compound & space group & theory & result \\
\hline
Ta2PdPt & Cmmm & r²SCAN & Fermi-level DOS projected onto Ta 5d orbitals (per eV per Ta atom) 0.82; Fermi-level DOS projected onto Pd 4d orbitals (per eV per Pd atom) 0.36; Fermi-level DOS projected onto Pt 5d orbitals (per eV per Pt atom) 0.29 \\
ScMg2Au4Zn & R-3m & r²SCAN & Fermi-level DOS projected onto Sc 3d orbitals (per eV per Sc atom) 1.14; Fermi-level DOS projected onto Au 5d orbitals (per eV per Au atom) 0.068; Fermi-level DOS projected onto Zn 3d orbitals (per eV per Zn atom) 0.006 \\